Within LAK ΔSCF on r2SCAN geometries, an O atom (of a hydroxyl; neighbours Ga at 1.90 Å (which has 4 O), In at 2.29 Å (5 O); H at 0.985 Å; 0.98 Å from the defect) at interstitial H (charge +1; as a hydroxyl; nearest metals Ga at 2.4 Å, Zn at 2.5 Å, In at 2.7 Å, Ga at 2.8 Å and In at 3.1 Å) in amorphous InGaZnO4 (remark: a learned potential made the glass; without the cell's charged background, about 0.2 eV higher per unit of positive charge) is found to have a core-level O 1s binding-energy shift (relative to its element's mean in the defect-free film) of 1.32 eV. An O atom (bonded to 1 H at 0.98 Å and 3 Zn at 2.00 to 2.09 Å; bonded to the added H; 5.3 Å into the amorphous InGaZn4O7 from the interface) at Sn on Zn's site with added H (charge +3; 3.3 Å into the amorphous InGaZn4O7 from the interface) in a stack of bilayer of a-Al2O3 on top of a-InGaZn4O7 was studied in r2SCAN ΔSCF on HSE06 geometries (remark: atoms' shifts narrowly missed their lab check; one small model of the interface), where its core-level O 1s binding-energy shift (relative to the mean line inside the amorphous InGaZn4O7 without the defect) equals 1.85 eV. An O atom (neighbours Ga at 1.87 Å (which has 4 O), Ga at 1.89 Å (5 O), Ga at 2.07 Å (6 O), Ga at 2.32 Å (5 O)) in amorphous Ga2O3 (defect-free, quenched sample 4) was studied in LAK ΔSCF on r2SCAN geometries (remark: not checked against measurements; a learned potential made the glass), where its core-level O 1s binding-energy shift (relative to its element's mean in the defect-free film) equals -0.02 eV. Within PBEsol ΔSCF on HSE06 geometries, an O atom (bonded to 1 Ga at 1.85 Å and 2 Hf at 2.00 to 2.15 Å; 0.4 Å into the amorphous HfO2 from the interface) in a stack of bilayer of a-HfO2 on top of a-In3GaZn2O8 (remark: atoms' shifts narrowly missed their lab check; one small model of the interface; includes this model's interface dipole) is found to have a core-level O 1s binding-energy shift (relative to the mean line inside the amorphous In3GaZn2O8) of 0.48 eV, an initial-state part of the O 1s shift (relative to the mean line inside the amorphous In3GaZn2O8) of 0.14 eV and a final-state (screening) part of the O 1s shift (relative to the mean line inside the amorphous In3GaZn2O8) of 0.34 eV. Within PBEsol ΔSCF on HSE06 geometries, an O atom (bonded to 2 Ga at 1.77 to 1.79 Å with an angle of 118°; 0.8 Å into the β-Ga2O3 from the interface) in a stack of amorphous SiO2 film on a β-Ga2O3(010) substrate (remark: atoms' shifts narrowly missed their lab check; one small model of the interface) is found to have a core-level O 1s binding-energy shift (relative to the mean line inside the β-Ga2O3) of -1.18 eV, an initial-state part of the O 1s shift (relative to the mean line inside the β-Ga2O3) of -1.31 eV and a final-state (screening) part of the O 1s shift (relative to the mean line inside the β-Ga2O3) of 0.13 eV. An O atom (neighbours Ga at 1.84 Å (which has 4 O), Zn at 2.01 Å (4 O), In at 2.10 Å (5 O); 2.46 Å from the defect) at an O vacancy (charge +2; the missing O was bonded to 2 In and 1 Zn; nearest metals In at 2.2 Å, Zn at 2.4 Å, In at 2.4 Å, In at 3.1 Å and Zn at 3.2 Å) in amorphous In-Ga-Zn oxide (In:Ga:Zn = 2:1:1) was studied in HSE06 ΔSCF on r2SCAN geometries (remark: not checked against measurements; a learned potential made the glass; without the cell's charged background, about 0.2 eV higher per unit of positive charge), where its core-level O 1s binding-energy shift (relative to its element's mean in the defect-free film) equals 0.23 eV. The O atom (of those within 4 Å) whose 1s level changes most at an O vacancy holding two H (charge 0) in amorphous In-Ga-Zn-O (In:Ga:Zn = 5:1:3) was studied in r2SCAN ΔSCF (remark: not checked against measurements; a learned potential made the glass; some sites include a lasting rearrangement of the glass), where its core-level O 1s binding-energy shift (relative to its element's mean in the defect-free film, mean over 4 sites) equals -0.11 eV, its core-level O 1s binding-energy shift (relative to its element's mean in the defect-free film, lowest of 4 sites) equals -0.93 eV, its core-level O 1s binding-energy shift (relative to its element's mean in the defect-free film, highest of 4 sites) equals 0.38 eV and its scatter (1σ) of the core-level O 1s binding-energy shift (over 4 sites) equals 0.58 eV. A hydroxyl's O at an O vacancy holding two H (charge +2) in amorphous In-Ga-Zn-O (In:Ga:Zn = 1:1:2) was studied in LAK ΔSCF on r2SCAN geometries (remark: a learned potential made the glass; without the cell's charged background, about 0.2 eV higher per unit of positive charge; some sites include a lasting rearrangement of the glass), where its core-level O 1s binding-energy shift (relative to its element's mean in the defect-free film, mean over 5 sites) equals 1.85 eV, its core-level O 1s binding-energy shift (relative to its element's mean in the defect-free film, lowest of 5 sites) equals 1.49 eV and its core-level O 1s binding-energy shift (relative to its element's mean in the defect-free film, highest of 5 sites) equals 2.14 eV. An O atom (neighbours Ga at 1.84 Å (which has 4 O), Ga at 1.86 Å (4 O), Ga at 2.03 Å (5 O); 2.8 Å from the defect) at interstitial H (charge -1; as H on metal; nearest metals Ga at 1.6 Å, Zn at 1.8 Å, Ga at 2.9 Å, Ga at 3.2 Å and Zn at 3.2 Å) in amorphous Ga-Zn oxide (Ga:Zn = 2:1) was studied in LAK ΔSCF on r2SCAN geometries (remark: not checked against measurements; a learned potential made the glass; usually not the lowest form at this charge; includes a lasting rearrangement of the glass; without the cell's charged background, about 0.2 eV higher per unit of positive charge), where its core-level O 1s binding-energy shift (relative to its element's mean in the defect-free film) equals 0.26 eV. An O atom (neighbours Ga at 1.83 Å (which has 4 O), In at 2.08 Å (5 O), In at 2.08 Å (4 O); 2.09 Å from the defect) at an O vacancy holding one H (charge +1; as H on metal; the missing O was bonded to 4 In; nearest metals In at 2.1 Å, In at 2.2 Å, In at 2.3 Å, Ga at 3.3 Å and In at 3.6 Å) in amorphous ternary oxide containing indium and gallium in a mole ratio of 1 to 2 was studied in LAK ΔSCF on r2SCAN geometries (remark: not checked against measurements; a learned potential made the glass; without the cell's charged background, about 0.2 eV higher per unit of positive charge), where its core-level O 1s binding-energy shift (relative to its element's mean in the defect-free film) equals -0.09 eV. An O atom (in Cl3HfOZn; bonded to Zn and Hf) of the adsorbed product of the step Zn-O-H* + HfCl4 → Zn-O-HfCl3* + HCl (earlier: ZnMe2 binds at O-H and loses Me as CH4, then H2O replaces the grafted group's Me with OH, releasing CH4) on low-cristobalite SiO2 (101) facet terminated by single silanols at 4.9/nm² (coverage 0.61 per nm²) was studied in PBEsol ΔSCF on r2SCAN+rVV10 geometries (remark: not checked against measurements; the product may have lower forms), where its core-level O 1s binding-energy shift (relative to O bonded to 2 H in gaseous H2O) equals -3.30 eV. Within r2SCAN ΔSCF, C in an interstitial position (C_i) in monoclinic ZrO2 in P21/c (charge +2, atom: O with 1 C at 1.31 Å and 3 Zr at 2.27 to 2.50 Å, 1.3 Å from the defect) (remark: such values missed their lab check) is found to have a core-level O 1s binding-energy shift (relative to the same site in the perfect crystal) of 3.46 eV, a core-level O 1s binding-energy shift (relative to the mean over O's sites in the perfect crystal) of 3.24 eV, an initial-state part of the O 1s shift (relative to the same site in the perfect crystal) of 2.97 eV and a final-state (screening) part of the O 1s shift (relative to the same site in the perfect crystal) of 0.49 eV. Within HSE06 ΔSCF on r2SCAN geometries, the H–C complex (H_i–C_O) in baddeleyite-type HfO2 (charge +3, on the O site with 3 Hf at 2.04 to 2.14 Å, atom: O with 1 C at 1.46 Å and 3 Hf at 2.20 to 2.32 Å, 1.5 Å from the defect) (remark: such values missed their lab check) is found to have a core-level O 1s binding-energy shift (relative to the same site in the perfect crystal) of 2.61 eV and a core-level O 1s binding-energy shift (relative to the mean over O's sites in the perfect crystal) of 2.87 eV. The In–Cu complex (In_Zn–Cu_Zn) in ZnO (charge 0, atom: O with 2 Zn at 1.96 Å, 1 In at 2.03 Å and 1 Cu at 2.24 Å, 2.0 Å from the defect) was studied in PBEsol ΔSCF on r2SCAN geometries (remark: such values missed their lab check), where its core-level O 1s binding-energy shift (relative to the perfect crystal) equals -0.16 eV. Within HSE06 ΔSCF on r2SCAN+rVV10 geometries, an O atom (bonded to H and C) of intact adsorbed CF3COOH on clean Si(100)-p(2×2) surface with asymmetric dimers (coverage 0.85 per nm²) (remark: not checked against measurements; at best metastable, as a reacted form is lower) is found to have a core-level O 1s binding-energy shift (relative to O bonded to H and C in gaseous CF3COOH) of -3.38 eV. Within LAK ΔSCF on r2SCAN geometries, an O atom (neighbours Ga at 1.77 Å (which has 4 O), Ga at 1.79 Å (4 O)) in amorphous Ga-Zn oxide (Ga:Zn = 5:1) (defect-free, quenched sample 2) (remark: not checked against measurements; a learned potential made the glass) is found to have a core-level O 1s binding-energy shift (relative to its element's mean in the defect-free film) of -0.88 eV. Within PBEsol ΔSCF on r2SCAN geometries, the O–B complex (O_N–B_Al) in AlN (charge -1, atom: O with 3 Al at 1.81 to 1.83 Å, part of the defect) (remark: such values missed their lab check) is found to have a core-level O 1s binding-energy shift (relative to O on N's site at charge +1) of -2.05 eV. An O atom (neighbours Zn at 1.94 Å (which has 5 O), Zn at 2.02 Å (4 O), In at 2.08 Å (5 O), Zn at 2.19 Å (4 O); 2.21 Å from the defect) at an O vacancy holding one H (charge -1; as H on metal; the missing O was bonded to 1 In and 3 Zn; nearest metals Ga at 1.5 Å, In at 1.8 Å, Zn at 2.5 Å, Zn at 2.6 Å and Zn at 3.3 Å) in amorphous In-Ga-Zn oxide (In:Ga:Zn = 1:1:4) was studied in r2SCAN ΔSCF (remark: not checked against measurements; a learned potential made the glass; metals trap two of the electrons, and in HSE06 such forms are almost never as stable as charge +1; without the cell's charged background, about 0.2 eV higher per unit of positive charge), where its core-level O 1s binding-energy shift (relative to its element's mean in the defect-free film) equals -1.39 eV. Within HSE06 ΔSCF, an O atom (bonded to 2 Al at 1.92 to 1.96 Å and 2 Hf at 2.03 to 2.75 Å; 0.1 Å into the orthorhombic HfO2 from the interface) in a stack of orthorhombic HfO2(100)/amorphous Al2O3 stack (remark: atoms' shifts narrowly missed their lab check; one small model of the interface) is found to have a core-level O 1s binding-energy shift (relative to the mean line inside the orthorhombic HfO2) of 0.09 eV. Within PBEsol ΔSCF on HSE06 geometries, an O atom (bonded to 2 Si at 1.61 to 1.62 Å with an angle of 135°; 3.0 Å from the defect's centre; 3.1 Å into the amorphous SiO2 from the interface) at an O vacancy with added 2 F (charge 0; 0.4 Å into the amorphous SiO2 from the interface) in a stack of model 2 of the SiO2/Si(001) interface (remark: atoms' shifts narrowly missed their lab check; one small model of the interface) is found to have a core-level O 1s binding-energy shift (relative to the mean line inside the amorphous SiO2 without the defect) of 0.16 eV, an initial-state part of the O 1s shift (relative to the mean line inside the amorphous SiO2 without the defect) of 0.16 eV and a final-state (screening) part of the O 1s shift (relative to the mean line inside the amorphous SiO2 without the defect) of 0.00 eV. An O atom (bonded to 3 Al at 1.75 to 1.96 Å; 2.3 Å from the defect's centre; 5.4 Å into the amorphous Al2O3 from the interface) at an O vacancy (charge +2; 5.2 Å into the amorphous Al2O3 from the interface) in a stack of amorphous Al2O3 on amorphous InGa3Zn2O8 was studied in r2SCAN ΔSCF on HSE06 geometries (remark: atoms' shifts narrowly missed their lab check; one small model of the interface; includes this model's interface dipole), where its core-level O 1s binding-energy shift (relative to the mean line inside the amorphous InGa3Zn2O8 without the defect) equals 1.10 eV. An O atom (neighbours Ga at 1.83 Å (which has 4 O), In at 2.05 Å (5 O), In at 2.19 Å (6 O); 2.9 Å from the defect) at an O vacancy (charge 0; the missing O was bonded to 3 In; nearest metals In at 1.7 Å, In at 1.9 Å, In at 2.6 Å, Ga at 3.4 Å and Ga at 3.5 Å) in amorphous ternary oxide containing indium and gallium in a mole ratio of 1 to 1 was studied in HSE06 ΔSCF on r2SCAN geometries (remark: not checked against measurements; a learned potential made the glass), where its core-level O 1s binding-energy shift (relative to its element's mean in the defect-free film) equals -0.22 eV. Within PBEsol ΔSCF on r2SCAN+rVV10 geometries, an O atom (bonded to C and Hf; accepting an H bond from O; one of 4 alike) of intact adsorbed Hf(OMe)4 on O/TiN(111) (1 ML in bulk-continuation N sites, 1/3 of the O present as OH) (coverage 1.08 per nm²) (remark: not checked against measurements; an idealized termination; the hole is probably overscreened in this small cell) is found to have a core-level O 1s binding-energy shift (relative to O bonded to C and Hf in gaseous Hf(OMe)4, after adding the adsorbate-free surface's work function) of -0.68 eV. Within r2SCAN ΔSCF, Mg on Ti's site next to interstitial H in anatase TiO2 in I41/amd (charge -1, atom: O with 2 Ti at 1.86 Å and 1 Mg at 2.10 Å, 2.1 Å from the defect) (remark: such values missed their lab check) is found to have a core-level O 1s binding-energy shift (relative to the perfect crystal) of -0.38 eV, an initial-state part of the O 1s shift (relative to the perfect crystal) of -0.47 eV and a final-state (screening) part of the O 1s shift (relative to the perfect crystal) of 0.09 eV. Within HSE06 ΔSCF on r2SCAN geometries, an O atom (neighbours Zn at 1.81 Å (which has 3 O), Zn at 1.98 Å (4 O), Zn at 2.01 Å (4 O); 3.54 Å from the defect) at interstitial H (charge -1; as H on metal; nearest metals Zn at 1.6 Å, Zn at 1.8 Å, Zn at 2.6 Å, Ga at 2.9 Å and Zn at 3.2 Å) in amorphous ternary oxide containing gallium and zinc in a mole ratio of 1 to 5 (remark: not checked against measurements; a learned potential made the glass; usually not the lowest form at this charge; without the cell's charged background, about 0.2 eV higher per unit of positive charge) is found to have a core-level O 1s binding-energy shift (relative to its element's mean in the defect-free film) of -0.36 eV. Within r2SCAN ΔSCF on HSE06+D3(BJ) geometries, an O atom (bonded to 3 Hf at 2.00 to 2.30 Å; 3.5 Å from the defect's centre; 6.7 Å into the amorphous HfO2 from the interface) at an O vacancy (charge +2; 6.1 Å into the amorphous HfO2 from the interface) in a stack of amorphous HfO2 on monolayer MoS2 (remark: atoms' shifts narrowly missed their lab check; one small model of the interface; includes a wider rearrangement of the stack) is found to have a core-level O 1s binding-energy shift (relative to the same atom without the defect) of 0.88 eV.